DFT results

BEEF-vdW on rescaled rev-vdW-DF2 geometries gives As in place of one Ti atom 4.2 Å below the Si-terminated C49-TiSi2(021) surface (axes a < c < b) (remark: the same calculation in rev-vdW-DF2 missed its lab check on pure metals; the real surface would probably be partly covered by its own adatoms) a substitution energy (As taken from gaseous AsH3 minus 3/2 H2, Ti returned to solid Ti) of 4.02 eV.
ωB97M-V//ωB97X-D3(BJ) gives the gas-phase dipolar dissociation e⁻ + WF6(thf) → WF6⁻ + THF⁺ + e⁻ (thf: tetrahydrofuran) (remark: not checked against measurements) a thermochemical threshold energy at 0 K of 6.30 eV.
LAK on r2SCAN geometries gives an In atom (bonded to 6 O; 3.84 Å from the defect) at an O vacancy holding one H (charge +1; as H on metal; the missing O was bonded to 1 Ga and 3 Zn; nearest metals Ga at 1.8 Å, Zn at 2.1 Å, Zn at 2.4 Å, Zn at 2.5 Å and In at 3.2 Å) in a-In–Ga–Zn–O with cation ratio In:Ga:Zn = 3:2:1 (remark: such values missed their lab check, which had only other elements; a learned potential made the glass) a quadrupole coupling C_Q of ¹¹⁵In of 258 MHz.
r2SCAN+rVV10//rev-vdW-DF2 gives the reaction NH3* + F* → NH2* + HF* on Mo/Si-terminated tetragonal MoSi2(110) (remark: the same calculation in rev-vdW-DF2 missed its lab check) an activation barrier from the separately adsorbed reactants of 1.25 eV.
r2SCAN+rVV10 predicts that the reaction Al-O + H2 → Al-H + H-O of one molecule with one Al-O bond in vitreous LaAlO3 (at one 1.76 Å bond picked for a low transition state, with the attacked Al bonded to 4 O, and the leaving O to 1 Al and 3 La at angles of 84°, 123° and 131° to the bond, in the product) (remark: a learned potential made the glass; other bonds change too; the attacked bond doesn't fully break) has a distance from the attacked Al to the leaving O of 1.86 Å, a distance from the attacked Al to the molecule's attacking H of 1.85 Å, a distance from the molecule's attacking H to the transferred H of 2.64 Å and a distance from the leaving O to the transferred H of 1.01 Å.
r2SCAN+rVV10 gives the band of the bend of SiH bonded to three Si (2 modes per cell) at the reacting site after the step SiH2Cl2(g) → SiHCl2* + H* (at an adatom and the nearest rest atom (bare Si and bare Si)) on clean Si(111)-2×2 with adatoms (1.5 nm² cell) (remark: the product may have lower forms) a harmonic wavenumber (intensity-weighted mean) of 627 cm-1 and a harmonic wavenumber with D in place of H of 467 cm-1.
LDA on r2SCAN+rVV10 geometries gives a P42/mnm bct AlN (100) film, free-standing, 6 cation layers (indexed on a 5.3 × 5.3 × 3.1 Å cell, 2×1 cell, with 2 H2O taken up on each face per 33 Å² cell) (remark: not checked against measurements) an energy relative to the bulk wurtzite (P63mc) phase and free H2O at 0 K of -94.3 meV per cation and an energy of the crystal that it was cut from relative to the bulk wurtzite (P63mc) phase of 81.2 meV per cation.
rev-vdW-DF2//r2SCAN+rVV10 gives the reaction CH3* + H* → CH4(g) (recombinative desorption) at facing atoms of two dimer rows (Si-CH3 and Ge-H) on (001)-oriented Si with an otherwise H-saturated 2×1 surface reconstruction (2.36 nm² cell) (remark: r2SCAN+rVV10 missed its lab check on barriers) an activation barrier of 2.44 eV and a reverse barrier (from the adsorbed products) of 0.76 eV.
rev-vdW-DF2 predicts that the reaction CH3OH* → CH3* + OH* on Ir(111) precovered with 1.9 hfac per nm² (1.61 nm² cell, hfac: hexafluoroacetylacetonate) (remark: not checked against measurements; the layer rearranges into a higher form than its reference, and a lower one may exist) has a reaction energy (each species adsorbed separately) of 0.26 eV.
RPBE on r2SCAN geometries gives one impact of a neutral 25 eV Ar atom on Ge(100)-(2×1), with one Cl on each dimer atom (incident along the normal, aimed at a point 0.1 Å from the highest atom, which is Cl, on a line that passes 0.10 Å from Cl 2.0 Å above the top and 0.69 Å from Ge at the top, slab at 0 K) (remark: not checked against measurements; not converged with the k-mesh; one trajectory, not a mean) a lasting energy change (of the relaxed slab and whatever left it, at rest, over the untouched slab and the free projectile) of 2.97 eV.
PBEsol on r2SCAN geometries gives interstitial Ag in MoP (space group P-6m2) (remark: not checked against measurements) a solution energy (against bulk Ag) of 7.31 eV.
PBEsol on rescaled r2SCAN geometries gives P bound to the Si vacancy in rhodium silicide (space group #62) (P next to 6 Rh and 2 Si) (remark: not checked against measurements; the lowest interstitial has a host atom off its site, which may take a high barrier to reach; in the undisturbed crystal it would dissolve less, bind to vacancies more strongly and perhaps move faster) a binding energy of interstitial P to the vacancy (positive if they attract, without zero-point energy) of 5.71 eV and a binding energy of interstitial P to the vacancy (positive if they attract, with zero-point energy from r2SCAN) of 5.71 eV.
r2SCAN + Kubo-Greenwood on PBEsol geometries gives Ir30Ta45N25 in amorphous form (melt-quenched, atoms at rest) (remark: this method missed its lab check on glasses; a learned potential made the glass) a residual resistivity of 244 μΩ cm.
r2SCAN ΔSCF on r2SCAN+rVV10 geometries gives a surface Hf atom (bonded to 6 O, and to F of the adsorbate; 1.8 Å below the adsorbate-free surface's top heavy atom; one of 2 alike) beside reacted XeF2 (split into Xe (with no bond to the surface) and 2 × F (on Hf)) on hydroxylated monoclinic HfO2(-111), with 2.3 terminal OH, 2.3 bridging OH and 2.3 H2O per nm² (coverage 0.76 per nm²) (remark: its lab check passed, but had no case like this; other products may be lower; less sure for a transition metal in a compound) a core-level Hf 4f7/2 binding-energy shift (relative to the substrate's own line) of 0.18 eV, an initial-state part of the Hf 4f7/2 shift (relative to the substrate's own line) of -0.05 eV and a final-state (screening) part of the Hf 4f7/2 shift (relative to the substrate's own line) of 0.23 eV.
HSE06 predicts that a regular C-C bond with added H and OH near the interface of SiO2 on the polar faces of 4H-SiC (model 4) (1.1 Å into the 4H-SiC from interface 1, the Si face, (0001), of 4H-SiC against SiO2) (remark: one site in one model; the passivant doesn't stay bonded at the defect; the defect moves or rebonds away from this site; its depth differs with its charge; this method missed its lab check) has an isotropic C-13 hyperfine coupling of the atom with the most spin (charge state -1) of 97.8 MHz.
RPBE gives niobium mononitride (space group #225) (in shear on (111) along [1-10], other stresses relaxed) (remark: in r2SCAN the structure is unstable, or nearly so, even before it's strained) a true shear stress (at 1.4% shear strain) of 1.78 GPa, a true shear stress (at 3.5% shear strain) of 4.72 GPa, a true shear stress (at 7% shear strain) of 9.28 GPa, a true shear stress (at 8.8% shear strain) of 11.1 GPa, a true shear stress (at 9.6% shear strain) of 11.7 GPa and a true shear stress (at 10.5% shear strain) of 12.1 GPa.